{"formula": "β-GaO(OH)", "sg": "Pmn21", "case": "at 600 K", "xc": "r²SCAN", "frequency ω at which the normalized cumulative κL of 100 nm grains reaches 50% [cm⁻¹]": 127, "frequency ω at which the normalized cumulative κL of 100 nm grains reaches 90% [cm⁻¹]": 360}
{"formula": "InCrSe3", "sg": "Pnma", "case": "600 K", "xc": "r2SCAN+rVV10", "frequency ω at which the normalized cumulative κL of 100 nm grains reaches 50% [cm⁻¹]": 48, "frequency ω at which the normalized cumulative κL of 100 nm grains reaches 90% [cm⁻¹]": 90}
{"formula": "BaPtGeO6", "sg": "P312", "case": "600 K", "xc": "r²SCAN", "frequency ω at which the normalized cumulative κL of 100 nm grains reaches 50% [cm⁻¹]": 59, "frequency ω at which the normalized cumulative κL of 100 nm grains reaches 90% [cm⁻¹]": 164}
{"formula": "Sc2Se3 (scandium sesquiselenide)", "sg": "C2/m", "case": "300 K", "xc": "r²SCAN", "frequency ω at which the normalized cumulative κL of 100 nm grains reaches 50% [cm⁻¹]": 64, "frequency ω at which the normalized cumulative κL of 100 nm grains reaches 90% [cm⁻¹]": 163}
{"formula": "KHf2(PO4)3", "sg": "R-3c", "case": "at 300 K", "xc": "r²SCAN", "frequency ω at which the normalized cumulative κL of 100 nm grains reaches 50% [cm⁻¹]": 68, "frequency ω at which the normalized cumulative κL of 100 nm grains reaches 90% [cm⁻¹]": 213}
{"formula": "AgAlCr4S8", "sg": "F-43m", "case": "300 K", "xc": "r²SCAN", "frequency ω at which the normalized cumulative κL of 100 nm grains reaches 50% [cm⁻¹]": 68, "frequency ω at which the normalized cumulative κL of 100 nm grains reaches 90% [cm⁻¹]": 212}
{"formula": "BaGe4O9 (barium tetragermanate)", "sg": "P321", "case": "600 K", "xc": "r²SCAN", "frequency ω at which the normalized cumulative κL of 100 nm grains reaches 50% [cm⁻¹]": 72, "frequency ω at which the normalized cumulative κL of 100 nm grains reaches 90% [cm⁻¹]": 314}
{"formula": "Ba3ZnO4", "sg": "R-3c", "case": "300 K", "xc": "r²SCAN", "frequency ω at which the normalized cumulative κL of 100 nm grains reaches 50% [cm⁻¹]": 53, "frequency ω at which the normalized cumulative κL of 100 nm grains reaches 90% [cm⁻¹]": 192}